At the PBE0-D3(BJ)//ωB97X-D3(BJ) level, dissociative ionization of gaseous B(PH3) to B + PH3⁺ + 2 e⁻ by electron impact (remark: not checked against measurements; a ground state's spin is unsure) shows a thermodynamic threshold energy at 0 K of 10.42 eV.
According to harmonic transition-state theory on rev-vdW-DF2, dissociation of adsorbed CH into C* and H* on Ru(0001) (remark: this method missed its lab check on barriers) has a log10 of the forward rate constant in s⁻¹ at 200 °C of 5.2, a log10 of the forward rate constant in s⁻¹ at 300 °C of 6.6, a log10 of the forward rate constant in s⁻¹ at 400 °C of 7.6 and a log₁₀(k_−1/s⁻¹), reverse step, per site with θ = 1 for each reacting adsorbate, T = 300 °C of 6.4.
At the HSE level, substitutional cobalt (Co_Si) in silicon (charge 0, spin 1/2, about C3v symmetry, nucleus: Si with 1 Co at 2.31 Å and 3 Si at 2.35 Å, 2.31 Å from the atom with the most spin) (remark: not fully relaxed; may be spin-contaminated; the isotropic part lacks core polarization) shows a Fermi-contact hyperfine coupling a for silicon-29 of -47.7 MHz and an axial spin-dipolar term b of the ²⁹Si A-tensor (A∥ = a_iso + 2b) of -8.78 MHz.
According to transition-state theory on PBEsol with r2SCAN+rVV10's prefactor, a single Cu adatom at a close-packed step, with Ni in every second site of its edge, of Cu(100) (remark: the same calculation in r2SCAN+rVV10 missed its lab check on barriers; the added element's arrangement is assumed) has an on-terrace surface-diffusion hopping rate per path at 25 °C of 77 s⁻¹, an on-terrace surface-diffusion hopping rate per path at 100 °C of 11000 s⁻¹, an on-terrace surface-diffusion hopping rate per path at 250 °C of 3e+06 s⁻¹ and an on-terrace surface-diffusion hopping rate per path at 400 °C of 6.9e+07 s⁻¹.
According to harmonic transition-state theory on RPBE//rev-vdW-DF2, cyclo[CH2CHCHCHCHCHCHCH]* to cyclo[CCHCH2CHCHCHCHCH]* + H* over Al-terminated θ-CuAl2(001) (remark: the surface itself rearranges) has a log10 of the forward rate constant in s⁻¹ at 200 °C of -3.4, a log10 of the forward rate constant in s⁻¹ at 300 °C of -0.6, a log10 of the forward rate constant in s⁻¹ at 400 °C of 1.4 and a log₁₀(k_−1/s⁻¹), reverse step, per site with θ = 1 for each reacting adsorbate, T = 300 °C of 1.7.
At the r2SCAN+rVV10 level, the 180° domain boundary on (10-10) in wurtzite Al0.500Sc0.250Y0.250N (IDB* zigzag inversion boundary, a single random decoration of 216 lattice sites) shows a monodomain lattice parameter a of 3.412 Å and a monodomain lattice parameter c of 5.106 Å.
According to r2SCAN+rVV10, wurtzite AlN with Ga on 16.7% of the cation sites and La on 16.7% of the cation sites (stress-free, one quasi-random Al32Ga8La8N48 cell) has a volume per cation site of 23.94 Å^3, a c/a ratio of 1.602 and an average internal structural parameter u of 0.3820.
According to ωB97M-V//ωB97X-D3(BJ), gaseous Nb(NtBu)(OH)3 (name: (tert-butylimido)trihydroxoniobium) (remark: not checked against measurements) has an IE_v of 9.24 eV, an adiabatic ionisation potential (AIP) of 8.30 eV, an AEA of 0.04 eV and a vertical detachment energy (VDE) of the anion of 1.17 eV.
At the r2SCAN on r2SCAN+rVV10 geometries level, a surface Hf atom (bonded to 6 O, and to I of the adsorbate; 1.9 Å below the adsorbate-free surface's top heavy atom; one of 2 alike) beside the adsorbed product of the step O-H* + HfI4 → O-HfI3* + HI on hydroxylated monoclinic HfO2(-111), with 2.3 terminal OH and 2.3 bridging OH per nm² (coverage 0.76 per nm²) (remark: the product may have lower forms) shows a Bader effective charge of hafnium in the ground state of 2.62 e, a Hf Bader charge (core-hole state, incl. hole charge) of 2.72 e and a range of initial-state Hf 4f7/2 core-level shifts among like atoms (max − min) of 0.21 eV.
At the HSE06 on r2SCAN geometries level, a Zn atom (neighbours O at 1.96, 1.98, 2.01 and 2.12 Å; H at 1.76 Å; nearest metal Zn at 2.68 Å; 1.76 Å from the defect) at interstitial H (charge 0; as H on metal; nearest metals Zn at 1.7 Å, Zn at 1.8 Å, Zn at 2.9 Å, Zn at 3.2 Å and Zn at 3.2 Å) in a-InZnO (In:Zn = 1:5) (remark: a learned potential made the glass; the isotropic part lacks core polarization; this form is never the stable one in HSE06) shows an isotropic ⁶⁷Zn hyperfine coupling constant of -47.5 MHz, a smallest-magnitude principal value of the ⁶⁷Zn hyperfine tensor of -36.0 MHz, a principal value of A(⁶⁷Zn) with the second-largest magnitude of -44.1 MHz and a ⁶⁷Zn hyperfine principal value (largest in magnitude) of -62.4 MHz.
According to transition-state theory on optB88-vdW//r2SCAN+rVV10, the reaction Ru(PhEt)(Et-chd·H)* + H2 → Ru(Et-chd·H)(H2)* + PhEt (with further changes of bonds) on methylated amorphous SiO2 (a model of SiOCH), with 2.8 Si-CH3 and 1.4 OH per nm², carrying the product of O-H* + Ru(PhEt)(Et-chd) → O-Ru(PhEt)(Et-chd·H)* (in-plane cell area 1.45 nm², pressure of the gas 10 Pa) (remark: not checked against measurements; a lower path may exist; a structure isn't fully relaxed; an unconfirmed saddle; one patch of a glass that a learned potential made; other bonds change too; the saddle may be that of another motion; the slab may have a lower form; with estimated vibrations) has a log10 of the net rate per site in s⁻¹ at 150 °C, ignoring competing reactions of -10.0, a log10 of the net rate per site in s⁻¹ at 250 °C, ignoring competing reactions of -7.6, a log10 of the net rate per site in s⁻¹ at 350 °C, ignoring competing reactions of -5.9 and a log10 of the net rate per site in s⁻¹ at 450 °C, ignoring competing reactions of -4.6.
At the LAK ΔSCF on r2SCAN geometries level, an O atom (neighbours Ga at 1.84 Å (which has 4 O), Ga at 1.90 Å (3 O), In at 2.10 Å (5 O); 2.87 Å from the defect) at an O vacancy holding one H (charge -1; as H on metal; the missing O was bonded to 2 Ga and 1 Zn; nearest metals Zn at 1.7 Å, Ga at 1.8 Å, Ga at 2.6 Å, Zn at 2.9 Å and In at 3.2 Å) in non-crystalline In–Ga–Zn oxide with [In]:[Ga]:[Zn] = 2:1:2 (remark: not checked against measurements; a learned potential made the glass; it may ionize in a larger cell; metals trap two of the electrons, and in HSE06 such forms are almost never as stable as charge +1; includes a lasting rearrangement of the glass; without the cell's charged background, about 0.2 eV higher per unit of positive charge) shows a ΔEB(O 1s) with respect to the pristine-film O average of 0.11 eV.
At the rev-vdW-DF2 level, the Langmuir–Hinshelwood step cyclo[C(CH)CHCHCHCH](a) + O(a) → cyclo[C(C)CHCHCHCH](a) + OH(a) over Rh(111) shows a transition-state C–H bond length for the bond being broken of 1.43 Å, a H-O bond length in the transition state (forming bond) of 1.24 Å, a modulus of the imaginary harmonic frequency of the transition structure on a rigid slab of 1645 1/cm, a Q_ads^TS (Bader, net) of -0.96 e and a ΔE_ZPE‡ for the forward reaction of -0.14 eV.
According to LC-ωPBE-D3(BJ)/SMD//B3LYP-D4, the reaction SiH2(OH)-Si(SiH3)3 + F⁻ (Si-Si cleavage, aqueous, Si cluster model) (microsolvated by 3 extra waters, 1 mol/L etchant, associative route) (remark: this method missed its lab check) has a relative Gibbs energy of the pre-reactive complex (25 °C, separated reactants as zero) of 22.1 kJ/mol, a ΔG_TS1 relative to the sum of the isolated reactants (Si–F bond making, T = 25 °C) of 43.1 kJ/mol, a G(first intermediate, adduct) − G(separated reactants) at 25 °C of 36.3 kJ/mol, a ΔG(TS2, Si–Si cleavage) vs. separated reactants at 25 °C of 64.9 kJ/mol, a Gibbs free energy change at 25 °C from the separated reactants to the second intermediate, with the bond broken and a new group bonded to the central atom of 36.5 kJ/mol and a Gibbs free energy of TS3 (H transfer) relative to the separated reactants at 25 °C of 41.9 kJ/mol.
At the rev-vdW-DF2 on r2SCAN+rVV10 geometries level, the reaction Si-O + CH3OH → Si-OCH3 + H-O of one molecule with one Si-O bond in Si27C18O45H54 model of organosilicate glass (SiCOH) with a methyl-to-silicon ratio of 2:3 (a single typical 1.62 Å bond between the attacked Si (bound to 3 O, 1 C) and the leaving O (bound to 2 Si, bond angle 150°)) (remark: not checked against measurements; the glass is a bond-switching model) shows an encounter complex energy relative to the infinitely separated molecule and glass of -0.35 eV.
At the HSE level, aluminum at an interstitial site (Al_i) in ferroelectric LN (remark: a lower state may be missing; a further charge may be stable; this method missed its lab check) shows a lowest stable charge state of 0.00 e.